Computed values

formula & symmetry & system & theory & remark & formation energy at the VBM for charge state -3 [eV] \\
\hline
La4N2Se3 & C2/c & interstitial N, in the growth that favours it most & r2SCAN+rVV10 with HSE06 band edges & further charges may be stable & 8.03 \\